First-principles data

Q: What does r²SCAN give for Sr5Pd2Ga (space group I4/mcm, no. 140)?
A: The average volume per atom is 33 Å3/atom.